{"formula": "Ba4BiSbO", "sg": "#107", "xc": "HSE06 + spin-orbit coupling", "Seebeck coefficient S of the undoped material at 600 K [μV K⁻¹]": -8, "Seebeck coefficient S of the undoped material at 900 K [μV K⁻¹]": -22}
{"formula": "BaSr3Ti4O12", "sg": "#107", "case": "Ba(3d5/2) photoemission peak", "xc": "DFT-HSE06", "core-level binding energy referenced to the VBM [eV]": 772.35}